Computed values

Pb substituting for Cu in AgCuCdSiTe4 (I-4) (20% Pb) was studied in hybrid DFT (HSE06), where its calculated gap between filled and empty levels equals 0.000 eV.
tetragonal Y4CSn2 (#139) was studied in hybrid DFT (HSE06), where its calculated gap between filled and empty levels equals 0.000 eV.
A neutral rhodium-on-sulfur antisite (Rh_{S}) (next to 1 Ir and 3 Rh) in tetragonal Rh5IrS8 (#119) (28 atoms/cell) was studied in hybrid DFT (HSE06), where its calculated gap between filled and empty levels equals 0.000 eV.
Within DFT (LDA), In4Ga2PAs5 (C2) is found to have a calculated gap between filled and empty levels of 0.041 eV.
Within AM05, a neutral vacancy on the gold sublattice (V_{Au}) (site 3 of 3) in orthorhombic AgAu3Cs4 (#25) (32 atoms/cell) is found to have a calculated gap between filled and empty levels of 0.000 eV.
Silicon incorporated on the gallium sublattice (Si_{Ga}) in trigonal Al5GaN3P3 (#156) (substituted fraction x = 1/4) was studied in OFR2, where its calculated gap between filled and empty levels equals 0.000 eV.
Within DFT-PBEsol, bismuth incorporated on the tin sublattice (Bi_{Sn}) in tetragonal SnZnCuAgTe4 (#82) (substituted fraction x = 1/4) is found to have a calculated gap between filled and empty levels of 0.000 eV.
Ruthenium incorporated on the zirconium sublattice (Ru_{Zr}) in reidite (zirconium orthosilicate) (#88) (substituted fraction x = 1/4) was studied in GW (G0W0@HSE06), where its calculated gap between filled and empty levels equals 2.512 eV.
Within vdW-DF2, cubic stannic oxide (#205) is found to have a calculated gap between filled and empty levels of 0.167 eV.
C substituting for N (site 1 of 8) in Sc2InAlN4 (Pmm2) (6.25% C) was studied in TASK, where its calculated gap between filled and empty levels equals 0.000 eV.
Within HISS, ZnIn2VO6 (P1) is found to have a calculated gap between filled and empty levels of 4.061 eV and a largest spin moment on one atom of 0.828 μB.
Within DFT-PBEsol, a neutral vacancy on the bromine sublattice (V_{Br}) (site 2 of 2) in rhombohedral TlScK2Br6 (#146) (30 atoms/cell) is found to have a calculated gap between filled and empty levels of 0.000 eV.